Simulation summary

Si(100)-(2×1):H with one H on each dimer atom, etch step (*Si)SiF3 + HF(g) + H2O(g) → *SiH + H2O(g) + SiF4(g) (HF breaking the last Si-Si back bond, with H2O as the proton's relay; once the site has reacted with 2 HF), 1.18 nm² supercell | ωB97M-V//r2SCAN+rVV10 (remark: r2SCAN+rVV10 missed its lab check on barriers) | forward activation barrier starting from the adsorbed reactant 1.56 eV | transition-state energy vs. reactants at infinite separation 0.76 eV | reverse barrier from the adsorbed products 2.77 eV
hydroxylated α-cristobalite SiO2(101) with 4.9 single silanols per nm², reaction O-GaEt2* + NH3 → O-GaEt(NH2)* + C2H6 (co-reactant's ligand exchange; following O-H* + GaEt3 → O-GaEt2* + C2H6; the grafted Ga is bonded to one O and one OH of the surface), 1.63 nm² supercell | HSE06-D3(BJ)//r2SCAN+rVV10 (remark: r2SCAN+rVV10 missed its lab check on barriers) | surface reaction barrier from the adsorbed reactant, E_act 1.27 eV | saddle-point energy relative to the separated reactants 0.24 eV | reverse barrier from the adsorbed products 0.94 eV
H-covered Si(001)-2×1, reaction SiH4(g) + H* → SiH3* + H2(g) (exchange with a surface group; the two bonds swap partners) at a surface Ge atom next to Ge, 2.36 nm² cell | rev-vdW-DF2//r2SCAN+rVV10 (remark: not checked against measurements) | surface reaction barrier from the adsorbed reactant, E_act 2.27 eV | saddle-point energy relative to the separated reactants 2.08 eV | reverse barrier from the adsorbed products 2.44 eV | ΔE‡_overall, largest rise from any state to a subsequent one, desorption step included 2.27 eV
bare W(110), reaction RuCp2 → Ru(C5H5)* + C5H5* (dissociative adsorption), 1.13 nm² cell | rev-vdW-DF2//r2SCAN+rVV10 (remark: r2SCAN+rVV10 missed its lab check on barriers; a lower path may exist; the saddle may be that of another motion) | surface reaction barrier from the adsorbed reactant, E_act 0.98 eV | saddle-point energy relative to the separated reactants 0.07 eV | reverse barrier 4.54 eV | maximum uphill energy along the reaction pathway, from any state to any later one 0.98 eV